YSc2S3 (P-3m1); SCAN+rVV10 (remark: doubtful: it includes the strain energy of another functional's geometry); formation energy: -2.22 eV/atom
Pd3Pt2Fe3 (R-3m); GGA-PBEsol (remark: not the ground state); formation energy: -0.02 eV/atom
Ti6CuTeSe (P-6); LDA (remark: doubtful: it includes the strain energy of another functional's geometry); formation energy: -0.51 eV/atom
ZnAl2GeO6 (P4/mmm); WC (remark: doubtful: it includes the strain energy of another functional's geometry); formation energy: -0.97 eV/atom